First-principles data

| Crystal | Space group | System | Functional | Remark | Result |
|---|---|---|---|---|---|
| La5Ag3 | P4/mmm, #123 | - | hybrid DFT (HSE06) | - | mean density of states in a window of roughly ±0.2 eV centred on EF 0.938 states/eV per atom |
| SrGaBi | Pnma, #62 | (110) surface plane, slab thickness = 8.4 Å | hybrid DFT (HSE06) | - | mean density of states in a window of roughly ±0.2 eV centred on EF 0.157 states/eV per atom |
| ZrTiN | C2/m, #12 | (001) surface plane, slab thickness = 14.8 Å | hybrid DFT (HSE06) | - | mean density of states in a window of roughly ±0.2 eV centred on EF 0.563 states/eV per atom |
| OsAl | Pm-3m | (110) surface, 6.4 Å film | r²SCAN+rVV10 | - | mean density of states in a window of roughly ±0.2 eV centred on EF 0.914 states/eV per atom |
| YAuSi | Pnma, #62 | (001) surface plane, slab thickness = 7.7 Å | hybrid DFT (HSE06) | - | mean density of states in a window of roughly ±0.2 eV centred on EF 0.432 states/eV per atom |
| CaAu2GaAl | I-4m2 | (100) surface, 4.1 Å film | AM05 | - | mean density of states in a window of roughly ±0.2 eV centred on EF 0.876 states/eV per atom |
| Y6In2N | Fm-3m, #225 | (111) surface plane, slab thickness = 22.1 Å | WC | - | mean density of states in a window of roughly ±0.2 eV centred on EF 0.882 states/eV per atom |
| TiPt2Al4 | R-3m, #166 | (10-11) surface plane, slab thickness = 10.9 Å | DFT (r2SCAN) | - | mean density of states in a window of roughly ±0.2 eV centred on EF 0.424 states/eV per atom; spin polarisation near the Fermi level 17.54 %; maximum site-projected spin moment 0.877 Bohr magnetons |
| Mg2Ga | P-62m | (10-10) surface, 4.7 Å film | vdW-DF2 | - | mean density of states in a window of roughly ±0.2 eV centred on EF 0.560 states/eV per atom |
| Zr6PtPd | I4/mmm, #139 | (100) surface plane, slab thickness = 4.7 Å | r²SCAN+D3(BJ)-ATM | doubtful | mean density of states in a window of roughly ±0.2 eV centred on EF 0.919 states/eV per atom |
| MoRu2 | P63/mmc, #194 | - | hybrid DFT (HSE06) | - | mean density of states in a window of roughly ±0.2 eV centred on EF 0.746 states/eV per atom |
| CaNi2Ga | P63/mmc, #194 | (10-10) surface plane, slab thickness = 7.1 Å | DFT (r2SCAN) | - | mean density of states in a window of roughly ±0.2 eV centred on EF 0.541 states/eV per atom |
| EuHg3 | - | thin film exposing the (0001) face, ~8 Å thick | WC | not the ground state | mean density of states in a window of roughly ±0.2 eV centred on EF 1.015 states/eV per atom; spin polarisation near the Fermi level 29.42 %; maximum site-projected spin moment 6.847 Bohr magnetons |
| HfTi3As2P2 | P3m1, #156 | (11-20) surface plane, slab thickness = 8.9 Å | r²SCAN+rVV10+SOC | - | mean density of states in a window of roughly ±0.2 eV centred on EF 0.570 states/eV per atom |
| Sc5Sb4S | I4/mmm | (100) surface, 4.0 Å film | DFT (PBEsol) | - | mean density of states in a window of roughly ±0.2 eV centred on EF 0.428 states/eV per atom |
| VNi2Zn | P4/mmm, #123 | (110) surface plane, slab thickness = 3.6 Å | mBEEF | - | mean density of states in a window of roughly ±0.2 eV centred on EF 1.014 states/eV per atom |